DFT results

crystal & case & functional & Hirshfeld partial charge on germanium [e] & Hirshfeld charge on each H atom [e] & Hirshfeld partial charge on fluorine [e] & net Hirshfeld spin population at the Ge site & spin population (Hirshfeld) of each hydrogen atom & net Hirshfeld spin population at the F site \\
\hline
gaseous GeH2F & name: fluorogermyl radical & ωB97X-D3(BJ) & 0.34 & -0.04 & -0.25 & 0.77 & 0.08 & 0.07 \\